Simulation summary

According to r2SCAN, VCuZn6 in Amm2 has a Cu quadrupolar coupling magnitude of 7.21 MHz and a highest zero-field quadrupole resonance frequency of the Cu nuclei of 3.79 MHz.